Computed values

formula & symmetry & system & functional & remark & k$_{L}$ (T = 300 K, boundary scattering length 20 nm) [W/m·K] & k$_{L}$ (T = 300 K, boundary scattering length 100 nm) [W/m·K] & k$_{L}$ (T = 300 K, boundary scattering length 1000 nm) [W/m·K] \\
\hline
3C-SiC & F-43m & Li on Si's site, neutral, 3 unpaired electrons, 1e20 defects/cm³ & PBEsol (partly with r2SCAN force constants) + T-matrix and Boltzmann transport & the same calculation in r2SCAN missed its lab check; leaves out scattering by the defect's spin or reorientation; may not be converged in the phonon mesh; the change in the bonds probably reaches beyond the atoms calculated; from a small supercell, whose images affect the defect strongly & 27.7 & 58.3 & 103 \\